DFT results

| Formula | Space group | Method | Result |
|---|---|---|---|
| Cu2B2S3Se | C2 | r2SCAN | lattice constant a 10.44 Å; unit-cell edge length b 5.013 Å; c-axis lattice parameter 5.115 Å; volumetric mass density 4.567 g/cm3; mean nearest-neighbor separation 2.041 Å; angle between the a and c axes of the conventional cell 118.4 ° |
| AlInNi<sub>2</sub>Pt<sub>2</sub>Ti<sub>2</sub> | P-4m2, #115 | r2SCAN | lattice constant a 4.243 Å; c-axis lattice parameter 6.515 Å; volumetric mass density 10.55 g/cm3; mean nearest-neighbor separation 2.623 Å; shortest Al nearest-neighbour distance 2.569 Å; longest Al–X distance (X = first-shell neighbor) 2.594 Å |
| VNb<sub>3</sub>Ta<sub>2</sub> | R-3m, #166 | r2SCAN | lattice constant a 5.353 Å; c-axis lattice parameter 12.77 Å; volumetric mass density 10.87 g/cm3; mean nearest-neighbor separation 2.777 Å |
| InVTiC | P6<sub>3</sub>mc, #186 | r2SCAN | lattice constant a 3.074 Å; c-axis lattice parameter 13.79 Å; volumetric mass density 6.638 g/cm3; mean nearest-neighbor separation 2.278 Å |